amorphous indium gallium zinc oxide with an atomic ratio of In:Ga:Zn = 4:2:3, O atom (bonded to 3 In; 2.49 Å from the defect) at an O vacancy (charge +2; the missing O was bonded to 4 In; nearest metals In at 2.3 Å, In at 2.5 Å, In at 2.6 Å, Zn at 3.2 Å and In at 3.4 Å) | HSE06 on r²SCAN geometries (remark: such values missed their lab check; a learned potential made the glass) | electric quadrupole coupling constant C_Q of the O-17 nucleus 4.51 MHz
amorphous InZnO_x (In/Zn = 2/1), O atom (bonded to 3 In and 1 Zn; 3.19 Å from the defect) at an O vacancy holding one H (charge -1; as H on metal; the missing O was bonded to 3 In; nearest metals In at 1.7 Å, In at 1.9 Å, In at 2.2 Å, In at 3.3 Å and In at 3.7 Å) | HSE06 on r²SCAN geometries (remark: such values missed their lab check; a learned potential made the glass; it may ionize in a larger cell; metals trap two of the electrons, and in HSE06 such forms are almost never as stable as charge +1; the sign means little, as η is near 1) | electric quadrupole coupling constant C_Q of the O-17 nucleus -2.52 MHz
CH2N(ads) → HCN(ads) + H(ads) over Si-precovered (14.4 per nm²) Ru/Si-terminated RuSi(110) of the CsCl type, lateral cell area: 0.97 nm² | optB88-vdW//rev-vdW-DF2 (remark: the same calculation in rev-vdW-DF2 missed its lab check on clean surfaces' barriers) | transition-state energy relative to the adsorbed reactant 1.89 eV | ΔETS relative to the clean surface (gas-phase reference for both) -0.18 eV
amorphous GaZnO_x (Ga/Zn = 1/2), O atom (bonded to 1 Ga and 2 Zn; 3.41 Å from the defect) at an O vacancy holding one H (charge +1; as H on metal; the missing O was bonded to 1 Ga and 3 Zn; nearest metals Ga at 1.7 Å, Zn at 2.2 Å, Zn at 2.3 Å, Zn at 2.6 Å and Zn at 3.4 Å) | LAK on r²SCAN geometries (remark: such values missed their lab check; a learned potential made the glass) | electric quadrupole coupling constant C_Q of the O-17 nucleus 4.36 MHz
monoclinic HfO2, Zr-N pair (ZrHf–NO), charge 0, spin 1/2, on the O site with 3 Hf at a mean 2.08 Å, about C1 symmetry, nucleus: Zr with 6 O at 2.04 to 2.25 Å and 1 N at 2.19 Å, part of the defect, 2.19 Å from the atom with the most spin | HSE (remark: this charge is never the stable one; the isotropic part lacks core polarization) | anisotropic component (A∥ − A_iso)/2 of the ⁹¹Zr hyperfine tensor 0.57 MHz
IrOCp adsorbed on Ir(100) | rev-vdW-DF2 (remark: this method missed its lab check; an adsorbate's ring lies on the surface, and has nearly left its metal; some starts fell apart, so it may be short-lived) | E_form using solid Ir and CH4, H2O and H2 gases as references 4.46 eV
h-BN, vacancy-Si pair (VB–SiB), at the measured lattice, charge -1, spin 1/2, about C1 symmetry, nucleus: N with 3 B at 1.43 to 1.47 Å, 2.43 Å from the atom with the most spin | PBEsol on HSE06 geometries | ¹⁴N Fermi contact hyperfine constant 9.71 MHz | dipolar hyperfine coupling T of ¹⁴N (A∥ = A_iso + 2T) 1.73 MHz | ¹⁴N quadrupole coupling constant e²qQ/h 0.00 MHz | net unpaired spin inside the atomic Voronoi polyhedron 0.028 electrons
amorphous indium gallium zinc oxide with an atomic ratio of In:Ga:Zn = 5:1:6, O atom (bonded to 1 In, 1 Ga and 2 Zn; 3.52 Å from the defect) at an O vacancy holding two H (charge +2; as one H on metal and a hydroxyl; the missing O was bonded to 4 Zn; nearest metals Zn at 1.9 Å, Zn at 1.9 Å, Zn at 2.0 Å, Zn at 2.0 Å and Ga at 3.6 Å) | HSE06 on r²SCAN geometries (remark: such values missed their lab check; a learned potential made the glass) | electric quadrupole coupling constant C_Q of the O-17 nucleus 2.95 MHz
F monomer on Rh(100) | GGA-PBEsol (remark: not checked against measurements) | energy of adsorption from the free atom (negative for stable adsorption) -4.175 eV
tetragonal (P42/nmc) ZrO2 with In on 6.25% of the cation sites and compensating vacancies on 1.56% of the O sites, clamped to the polar phase's (001) plane at -2% biaxial strain, in its own lowest orientation, one quasi-random Zr30In2O63 cell | HSE06 on r²SCAN+rVV10 geometries (remark: the same calculation in r2SCAN+rVV10 missed its lab check) | energy above the polar Pca2_1 film 8.1 meV per formula unit
cation-anion co-doped m-Hf0.5Zr0.5O2 (P21/c), La on 12.5% of cation sites, F on 6.25% of anion sites, unstressed, disorder represented by a single Hf14Zr14La4O60F4 quasirandom cell | LDA (remark: not checked against measurements) | direction-averaged optical permittivity 4.93
V_N near the interface of SiO2 and Si3N4, with SiO2 on top, a-SiO2 side, 1.1 Å from interface 1, site with 3 Si nearest neighbors | HSE (remark: one site in one model; the defect moves or rebonds away from this site; its rebonding leaves an atom further out short of a bond; not converged with the cell's size; this method missed its lab check) | (0/-1) charge transition level above the VBM of amorphous SiO2 5.38 eV | conduction band minimum of amorphous SiO2 minus the (0/-1) charge transition level 2.09 eV
dimerized Si(100)-(2×1) slab with one Si–OH and one Si–H bond per dimer (all Si–OH on the same side of the row), band of the Si-H stretch of SiH bonded to three Si (one mode per cell) at the reacting site before the step O-H* + O-HfCl3* → (O)2HfCl2* + HCl (earlier: HfCl4 binds at O-H and loses Cl as HCl), A_cell = 1.2 nm² | r²SCAN+rVV10 (remark: not checked against measurements) | infrared intensity per cell for polarization perpendicular to the surface 7.2 km/mol
cubic Mo3Si (molybdenum silicide) (space group Pm-3n), vacancy-assisted Cr migration, replacing molybdenum, with a molybdenum-site vacancy as its partner | r²SCAN | chromium Bader net charge in the minimum-energy state 0.47 e | m_Cr, lowest-energy state 1.06 μB | relaxation volume in the lowest-energy state -9.5 Å^3 | shortest Cr-Mo distance in the lowest-energy state 2.38 angstrom | shortest Cr-Si distance in the lowest-energy state 2.66 angstrom
cubic PtAl2 intermetallic (space group Fm-3m), vanadium substitutional on Al | r²SCAN (remark: not checked against measurements) | solution energy of V relative to bulk V and bulk Al 1.33 eV
bare (100) surface of TiN, ordered monolayer of the thiol C7H8S (R-SH → RS* + ½ H2, R = benzyl) | BEEF-vdW on rev-vdW-DF2 geometries (remark: not checked against measurements; a small difference, which magnifies errors) | energy change per molecule added on taking the packing density from 3.20 to 3.74 per nm² (negative if energy is released) -0.7 eV | energy change per molecule added on taking the packing density from 3.74 to 4.48 per nm² (negative if energy is released) -0.8 eV